DFT results

When N on O's site next to Sn on Ga's site in InGaZnO4 [P2/m] (Ga and Zn ordered in rows, charge 0, on the O site with 2 Ga at 1.88 to 2.15 Å and 2 Zn at 1.97 Å, atom: Ga with 1 N at 1.88 Å and 3 O at 1.90 to 1.91 Å, 1.9 Å from the defect) is calculated with HSE06 ΔSCF on r2SCAN geometries (remark: such values missed their lab check, which had only other elements), the Ga 2p XPS chemical shift relative to the defect-free host is -0.32 eV. When a pair made of a gallium-on-aluminum substitution and a nitrogen-on-oxygen substitution in α-alumina (charge -1, atom: Ga with 1 N at 1.83 Å and 5 O at 1.92 to 2.13 Å, part of the defect) is calculated with r2SCAN ΔSCF (remark: such values missed their lab check, which had only other elements), the Ga 2p core-level shift with respect to Ga_Al in the 0 charge state is -1.06 eV, the Ga 2p BE shift due to initial-state effects, relative to the Ga-on-Al defect at q = 0 is -0.90 eV and the final-state screening term in ΔE_B(Ga 2p) relative to Ga_Al(q = 0) is -0.16 eV. When a pair made of an oxygen-on-nitrogen substitution and an interstitial fluorine atom in wurtzite gallium nitride (charge 0, atom: Ga with 1 F at 1.89 Å and 3 N at 1.91 to 1.93 Å, 1.9 Å from the defect) is calculated with HSE06 ΔSCF on r2SCAN geometries (remark: such values missed their lab check, which had only other elements), the Ga 2p XPS chemical shift relative to the defect-free host is 0.58 eV. We ran r2SCAN ΔSCF on a Ga atom (neighbours O at 1.81, 1.83, 1.89 and 1.91 Å; nearest metal In at 3.03 Å) in amorphous indium gallium zinc oxide with an atomic ratio of In:Ga:Zn = 1:3:2 (quenched structure 4, no defects) (remark: not checked against measurements; a learned potential made the glass) and found that its ΔBE(Ga 2p) relative to the Ga mean in the defect-free film is -0.04 eV. We ran LAK ΔSCF on r2SCAN geometries on a Ga atom (with a share of the trapped electrons; neighbours O at 1.88, 1.94 and 1.95 Å; nearest metal Ga at 2.41 Å; 3.75 Å from the defect) at interstitial H (charge -1; as a hydroxyl; nearest metals Ga at 2.2 Å, Ga at 2.7 Å, Ga at 3.0 Å, Ga at 3.2 Å and Ga at 3.3 Å) in a-Ga2O3 (remark: not checked against measurements; a learned potential made the glass; metals trap two of the electrons, and in HSE06 such forms are almost never as stable as charge +1; includes a lasting rearrangement of the glass; without the cell's charged background, about 0.2 eV higher per unit of positive charge) and found that its ΔBE(Ga 2p) relative to the Ga mean in the defect-free film is -0.80 eV. When a Ga atom (neighbours O at 1.86, 1.87, 1.94 and 1.96 Å; H at 1.67 Å; nearest metal Ga at 3.07 Å; 1.67 Å from the defect) at interstitial H (charge -1; as H on metal; nearest metals Ga at 1.7 Å, In at 1.8 Å, Zn at 2.7 Å, In at 3.2 Å and In at 3.3 Å) in amorphous indium gallium zinc oxide with an atomic ratio of In:Ga:Zn = 3:1:1 is calculated with r2SCAN ΔSCF (remark: not checked against measurements; a learned potential made the glass; usually not the lowest form at this charge; without the cell's charged background, about 0.2 eV higher per unit of positive charge), the ΔBE(Ga 2p) relative to the Ga mean in the defect-free film is -0.35 eV. We ran r2SCAN ΔSCF on HSE06 geometries on a Ga atom (bonded to 6 O at 1.93 to 2.18 Å; 5.4 Å into the β-Ga2O3 from the interface) in a stack of a-SiO2/β-Ga2O3(010) (remark: atoms' shifts narrowly missed their lab check; one small model of the interface) and found that its ΔBE of Ga 2p (reference: mean line inside β-Ga2O3) is 0.10 eV. When a Ga atom (bonded to 3 O at 1.86 to 1.90 Å and 1 N at 1.96 Å; bonded to the added N; 0.3 Å into the amorphous InGaZn4O7 from the interface) at an O vacancy with added NH (charge +4; 0.4 Å into the amorphous InGaZn4O7 from the interface) in a stack of amorphous InGaZn4O7 with an amorphous HfO2 overlayer is calculated with r2SCAN ΔSCF on HSE06 geometries (remark: atoms' shifts narrowly missed their lab check; one small model of the interface; includes a wider rearrangement of the stack; atoms move off their sites; the passivant doesn't stay bonded at the defect), the E_B(Ga 2p, with defect) − E_B(Ga 2p, same atom without defect) is 0.60 eV.